Q: What does ωB97M(2)//PBE0-D3(BJ) give for the gas-phase reaction SiH(NMe2)3 + HF → SiF(NMe2)3 + H2 (remark: not checked against measurements; the barrier from the reactants' complex may be much higher)?
A: The single-step enthalpy barrier at 298 K from separated reactants is 109.0 kJ/mol.

Q: What does HSE06 ΔSCF on r²SCAN geometries give for the point defect Sb_B in cubic BAs (charge +2, atom: As with 3 B at 2.05 Å and 1 Sb at 2.46 Å, 2.5 Å from the defect) (remark: such values missed their lab check)?
A: The ΔBE(As 3d) vs. defect-free bulk is 1.32 eV.

Task: estimate the PBEsol ΔSCF on r²SCAN+rVV10 geometries result for a C atom (in C3H6O2; bonded to 2 H and 2 C) of reacted EtCOOH (turned into C4H9O2 (with CH3 from the slab, on Si)) on CH3-terminated amorphous SiO2 (4.1 Si-CH3 nm⁻²) (surface coverage 0.69 nm⁻²) (remark: its lab check passed, but had no case like this; one small patch, and a learned potential made the glass; other products may be lower).
Answer: C 1s binding energy (referenced to the vacuum level of the adsorbate-free surface, calibrated to one measured line) 289.96 eV

Task: estimate the rev-vdW-DF2//r²SCAN+rVV10 result for the reaction Zr* + 4 F* + 2 Ga(NMe2)3(g) → ZrF2(NMe2)2(g) + 2 GaF(NMe2)2(g) at the added Zr atom (originally bonded to 6 F) on β-ZrF4(100) carrying one extra ZrF4 formula unit (periodic surface cell, 1.54 nm² in area) (remark: r2SCAN+rVV10 missed its lab check on which materials etch).
Answer: energy of the overall reaction per atom removed 2.17 eV

Q: What does LAK on r²SCAN geometries give for a Ga atom (bonded to 4 O; 3.37 Å from the defect) at an O vacancy holding two H (charge 0; as two H on metals; the missing O was bonded to 2 Ga and 1 Zn; nearest metals Ga at 1.7 Å, Ga at 1.9 Å, Zn at 2.0 Å, Zn at 3.8 Å and In at 3.9 Å) in amorphous InGaZnO4 (remark: such values missed their lab check; a learned potential made the glass)?
A: The ⁷¹Ga quadrupolar coupling constant C_Q is -8.4 MHz.

Q: What does HSE06//r²SCAN+rVV10 give for the reaction Cl(g) → Cl(surface) on initially bare InP(110), after adsorbing 8.2 Cl per nm² (1.47 nm² cell) (remark: r2SCAN+rVV10 missed its lab check on metals; a rebuilt layer, which a real surface needn't reach)?
A: The mean energy change of the reaction on going from zero to this coverage is -2.87 eV.

Q: What does optB88-vdW//rev-vdW-DF2 give for NH3 adsorbed on the Ru (0001) facet (remark: the same calculation in rev-vdW-DF2 missed its lab check)?
A: The E_ads (negative if bound) is -1.17 eV.

Q: What does ωB97M-V//ωB97X-D3(BJ) give for gaseous GeMe2(iPr) (name: isopropyldimethylgermanium)?
A: The Ge 4p AO contribution to the ionized MO (vertical ionization) is 65 %, the C 2p AO contribution to the ionized MO (vertical ionization) is 13 %, the Ge 4s AO contribution to the ionized MO (vertical ionization) is 10 %, the H 1s AO contribution to the ionized MO (vertical ionization) is 8 % and the RMS radius of the vertically ionized orbital is 1.8 angstrom.

Task: estimate the scalar-relativistic Hartree-Fock result for an isolated pair of neutral Cd and Sb atoms (lowest electronic state found, relative to the separate atoms) (remark: not checked against measurements).
Answer: energy relative to the separated atoms at R = 0.8 Å 699.5 eV, energy relative to the separated atoms at R = 0.9 Å 446.6 eV, energy relative to the separated atoms at R = 1 Å 290.5 eV, energy relative to the separated atoms at R = 1.1 Å 187.5 eV, energy relative to the separated atoms at R = 1.2 Å 121.0 eV and energy relative to the separated atoms at R = 1.3 Å 79.13 eV

Task: estimate the r2SCAN result for the point defect Si_Ga in As1 Ga1 (charge +1, Td symmetry, local vibrational mode: the only one, 3-fold degenerate).
Answer: proportion of the vibrational mode's kinetic energy localised on the silicon of the defect 0.81, fraction of the mode's kinetic energy on an As atom 2.40 Å from the defect's Si (largest fraction among 4 such atoms) 0.04, fractional contribution to the mode's kinetic energy from the 2nd largest contributor of 4 arsenic atoms 2.40 Å from the defect's silicon 0.04, fraction of the mode's kinetic energy on an As atom 2.40 Å from the defect's Si (3rd largest fraction among 4 such atoms) 0.04 and fraction of the mode's kinetic energy on one As atom 2.40 Å from the defect Si (4th largest among 4 such As atoms) 0.04

Q: What does LDA give for Al0.75Sc0.25N in the zinc blende structure with compensating vacancy concentrations of 4.17% on the cation sublattice and 4.17% on the nitrogen sublattice (σ = 0, single SQS configuration, Al34Sc12N46)?
A: The cell length a is 4.438 angstrom.

Q: What does ωB97M-V//r²SCAN+rVV10 give for SiCl4 adsorbed on fluorinated anatase TiO2(001), with 4.7 terminal F per nm² (coverage 0.78 per nm², intact) (remark: not checked against measurements; the real surface's reconstruction is left out)?
A: The adsorption energy E_ads (negative = exothermic) is -1.01 eV.

Q: What does PBE0-D3(BJ)//ωB97X-D3(BJ) give for the gas-phase dissociation Si(NMe2)(OMe)2 → Si(OMe)2 + NMe2 (remark: not checked against measurements)?
A: The bond dissociation energy at 0 K is 1.97 eV.

Q: What does r²SCAN+rVV10 give for the reaction Pb (adatom) + Si (top layer) → Pb (top layer) + Si (adatom) (an adatom's exchange into the top layer) on clean Si(001)-(2×1) under −3.0% biaxial strain (slab model with a 2.22 nm² lateral cell) (remark: not checked against measurements; a structure isn't fully relaxed)?
A: The barrier height is 1.41 eV and the reverse barrier height Eb,rev is 0.99 eV.

Task: estimate the PBEsol on HSE06 geometries result for Cr on Si's site in diamond cubic Si (Fd-3m) (charge -1, spin 3/2, about C3v symmetry, nucleus: Si with 4 Si at 2.32 to 2.36 Å, 3.8 Å from the atom with the most spin, mean of 3 alike).
Answer: site spin magnetisation (Voronoi-cell integration) 0.003 electrons

Q: What does r²SCAN+SOC + Boltzmann transport with a constant relaxation time give for L12 ScRh3 (relaxed using the r2SCAN functional) (remark: the same calculation in r2SCAN missed its lab check on Hall coefficients for a constant mean free path; the mean Hall coefficient's sign depends on the scattering that is assumed)?
A: The weak-field ordinary Hall coefficient at 295 K is 1.58 ×10⁻¹⁰ m³/C.

Q: What does r²SCAN+rVV10 give for the reaction OH* + BuPO3H2 → O2P(OH)Bu* + H2O (BuPO3H2 = butylphosphonic acid) on wurtzite CoO(0001) with 5.7 bridging OH per nm² (a model of cobalt's native oxide) (1.40 nm² cell) (remark: not checked against measurements)?
A: The E(adsorbed products) − E(separated reactants) is -2.73 eV, the reaction energy including product desorption, relative to the separated reactants is -1.37 eV and the by-product desorption energy is 1.36 eV.

Q: What does r²SCAN + Landauer transport give for the MoP (11-23) twin boundary (WC type) (remark: this method missed its lab check on pure metals' clean boundaries)?
A: The ASR (area-specific resistance) is 1.65 fΩ m², the mean electron reflectance is 54.2 % and the conductance per area from the Landauer formula is 0.3286 ×10¹⁵ S/m².

Q: What does RPBE//rev-vdW-DF2 give for the reaction Al(CH3CH(CH2)CH3)2* + CuI* → Al(CH3CH(CH2)CH3)2I* + Cu* on Al-terminated θ-CuAl2(001) (remark: the barrier may be too low, as DFT didn't follow the whole path)?
A: The barrier height from the separately adsorbed reactants is 1.07 eV.

Task: estimate the transition-state theory on r²SCAN+rVV10 result for the reaction [C5H7O2]* + Mo(cht)(CO)3 → [C5H7O2]Mo(cht)(CO)2* + CO (Mo(cht)(CO)3 = tricarbonyl(cycloheptatriene)molybdenum) at a full inhibitor layer of acetylacetone (enol) (bound by Hacac + OH* → C5H7O2* + H2O; 3.6 per nm²) on amorphous Al2O3 with 7.2 OH/nm² (1.11 nm² surface unit cell, gas-phase pressure of 10 Pa) (remark: not checked against measurements; an unconfirmed saddle; one patch of a glass that a learned potential made; the slab has a lower form; with estimated vibrations).
Answer: activation energy for reaction out of the adsorbed state from the Arrhenius equation at 250 °C 1.70 eV, log10 of the pre-exponential factor for the reaction from the adsorbed state in s⁻¹ at 250 °C 11.8, log10 k_fwd (k_fwd in s⁻¹, adsorbed reactant) at 250 °C -4.6, log10 of the back-reaction rate constant in s⁻¹ at 250 °C 10.6 and log10 of the reactive uptake coefficient at 250 °C -17.8

Q: What does r2SCAN give for the point defect Ge_Zn in cubic ZnS (global-minimum configuration found for each charge state) (remark: not checked against measurements)?
A: The relaxation volume in charge state +1 with the Fermi level at the valence band maximum is 10.8 Å^3, the relaxation volume in charge state +1 with the Fermi level at the conduction band minimum is 20.2 Å^3, the dE_f/dε_∥ ((001) biaxial strain, tension positive, charge state +1, EF = E_VBM) is -43 meV/% and the dE^f/dε under [110] uniaxial tension, charge state +1, EF = EV is -22 meV/%.

Q: What does ωB97X-D3(BJ) give for gaseous ZrF4(NCMe)⁻ (doublet, anion of: (acetonitrile)tetrafluorozirconium)?
A: The zero-point energy is 1.438 eV.

Task: estimate the LDA result for Pca2₁ ZrO2 ((001)-oriented film, +2% biaxial strain) (remark: not checked against measurements).
Answer: direction-averaged clamped-strain static permittivity 26.7, κ along the surface normal of the film (static, fixed strain) 27.0, mean optical dielectric constant 5.51, static dielectric constant along the long a axis at fixed strain 22.7, static relative permittivity εr along the b axis at constant strain 30.3 and static relative permittivity εr along the polar c-axis at constant strain 27.0

Task: estimate the r2SCAN result for an O atom (neighbours Ga at 1.85 Å (which has 4 O), Ga at 1.88 Å (5 O), In at 2.18 Å (5 O); 2.32 Å from the defect) at interstitial H (charge 0; as H on metal; nearest metals In at 2.2 Å, Ga at 2.7 Å, Ga at 2.9 Å, Zn at 3.0 Å and Zn at 3.0 Å) in a-InGaZnO (In:Ga:Zn = 1:3:2) (remark: a learned potential made the glass; this form is never the stable one in HSE06).
Answer: one-third of the trace of the ¹⁷O hyperfine tensor -27.6 MHz, ¹⁷O hyperfine principal value (smallest in magnitude) -13.6 MHz, principal ¹⁷O hyperfine coupling constant of intermediate magnitude -14.1 MHz and oxygen-17 principal hyperfine parameter A of largest magnitude -55.3 MHz